With r2SCAN meta-GGA, we obtain for K6Na6BiP3 (space group Cm) a mean distance from the P site to its 11 nearest neighbours of 3.321 Å.